First-principles data

* Li2GeS3 (lithium metathiogermanate) [#9]: r2SCANh hydrolysis energy (forming H2S) -0.03 eV per H₂O